Q: What does r2SCAN give for ZnMg2O3 in P3m1 ((0001) plane strained biaxially by -1.6%)?
A: The directionally averaged hole effective mass (harmonic mean) is 1.092 m0, the strain energy is 3.930 meV/atom and the half-trace of the in-plane stress tensor (compression negative) is -3.443 GPa.